With r²SCAN, we obtain for a (1 0 0) slab of Ge16 O47 Te1 Ti8 (space group P1) a surface energy σ of 0.63 J/m².

With r2SCAN+rVV10, we obtain for Cs5 Pt1 Rb1 Te2 (space group Pnma) an elastic shear modulus of 5 GPa and a Young's modulus (Y) of 14 GPa.